Simulation summary

## bare (110)-oriented tungsten surface, ordered monolayer of the phosphonic acid C8H19O3P (R-PO(OH)2 → RPO3* + H2, R = octyl)
r2SCAN+rVV10 on rev-vdW-DF2 geometries results
remark: not checked against measurements; a small difference, which magnifies errors
reaction energy per added molecule (on going from 3.54 to 4.04 per nm², negative if favourable): -4.4 eV
reaction energy per added molecule (on going from 4.04 to 4.72 per nm², negative if favourable): -4.6 eV

## bare (111)-oriented copper surface, ordered monolayer of the carboxylic acid C19H38O2 (R-COOH → RCOO* + ½ H2, R = octadecyl)
rev-vdW-DF2 results
remark: not checked against measurements; a small difference, which magnifies errors
reaction energy per added molecule (on going from 3.64 to 4.55 per nm², negative if favourable): -2.3 eV
reaction energy per added molecule (on going from 4.55 to 5.21 per nm², negative if favourable): -2.2 eV

## pristine TiN(100), inhibitor layer of HCOOH (bound by HCOOH → CHO2* + ½ H2), simulation cell cross-section 1.78 nm²
rev-vdW-DF2//r2SCAN+rVV10 results
remark: r2SCAN+rVV10 missed its lab check on layers' densities and losses; its electronic state is in doubt
reaction energy per added molecule (from 0 to 0.6 per nm²): -2.24 eV
reaction energy per added molecule (from 0.6 to 1.1 per nm²): -2.23 eV
reaction energy per added molecule (from 1.1 to 1.7 per nm²): -2.23 eV
reaction energy per added molecule (from 1.7 to 2.2 per nm²): -2.20 eV
reaction energy per added molecule (from 2.2 to 3.4 per nm²): -2.20 eV
reaction energy per added molecule (from 3.4 to 3.9 per nm²): -2.17 eV

## clean monoclinic HfO₂(1̄11), ordered monolayer of the alcohol C4H10O (R-OH → RO* + H*, R = butyl, H* on a surface anion)
rev-vdW-DF2 results
remark: not checked against measurements; a small difference, which magnifies errors; at one density or more, protons moved, so the layer isn't quite the equation's product
reaction energy per added molecule (on going from 2.29 to 4.58 per nm², negative if favourable): -1.5 eV

## dried a-SiO₂ substrate with strained Si exposed at the surface and free OH at 1.4 groups/nm², inhibitor layer of (dimethylamino)trimethylsilane (bound by SiMe3(NMe2) → SiC3H9* + C2H6N*, opening a bond of the surface), simulation cell cross-section 1.45 nm²
r2SCAN+rVV10 results
remark: this method missed its lab check on layers' densities and losses; one more molecule would fit; one patch of a glass that a learned potential made; the slab has a lower form
reaction energy per added molecule (from 0 to 0.7 per nm²): -3.64 eV
reaction energy per added molecule (from 0.7 to 1.4 per nm²): -1.67 eV

## bare Cu2O(111), ordered monolayer of the sulfonic acid C12H26O3S (R-SO3H → RSO3* + H*, R = dodecyl, H* on a surface anion)
rev-vdW-DF2 results
remark: not checked against measurements; a non-stoichiometric surface may be more stable; a small difference, which magnifies errors; at one density or more, not every molecule is bonded to the surface; at one density or more, protons moved, so the layer isn't quite the equation's product; at one density or more, includes a rearrangement of the surface
reaction energy per added molecule (on going from 3.23 to 4.84 per nm², negative if favourable): -1.6 eV

## bare (110)-oriented molybdenum surface, ordered monolayer of the thiol C11H24OS (R-SH → RS* + ½ H2, R = 11-hydroxyundecyl)
rev-vdW-DF2 results
remark: not checked against measurements; a small difference, which magnifies errors
reaction energy per added molecule (on going from 3.58 to 4.09 per nm², negative if favourable): -2.6 eV
reaction energy per added molecule (on going from 4.09 to 4.77 per nm², negative if favourable): -3.3 eV

## bare (0001)-oriented ruthenium surface, ordered monolayer of the phosphonic acid C8H19O3P (R-PO(OH)2 → RPO3* + H2, R = octyl)
r2SCAN+rVV10 on rev-vdW-DF2 geometries results
remark: not checked against measurements; a small difference, which magnifies errors
reaction energy per added molecule (on going from 3.17 to 3.97 per nm², negative if favourable): -3.5 eV
reaction energy per added molecule (on going from 3.97 to 4.54 per nm², negative if favourable): -2.6 eV

## bare α-Al2O3(0001), ordered monolayer of the phosphonic acid C11H23O3P (R-PO(OH)2 → RPO3H* + H*, R = undec-10-enyl, H* on a surface anion)
optB88-vdW on rev-vdW-DF2 geometries results
remark: not checked against measurements; a small difference, which magnifies errors; at one density or more, protons moved, so the layer isn't quite the equation's product; at one density or more, includes a rearrangement of the surface
reaction energy per added molecule (on going from 2.56 to 3.41 per nm², negative if favourable): -2.9 eV
reaction energy per added molecule (on going from 3.41 to 5.11 per nm², negative if favourable): -4.6 eV